DFT results

Task: estimate the r2SCAN+rVV10 result for Bi1 Sb11 (Cm).
Answer: shortest Sb–Sb bond length 2.91 angstrom and nearest-neighbour Bi–Sb distance 3.00 angstrom

Task: estimate the DFT-r2SCAN result for Be5 Co6 Ge1 (Cmmm).
Answer: nearest-neighbour Co–Be distance 2.22 angstrom and nearest-neighbour Co–Ge distance 2.31 angstrom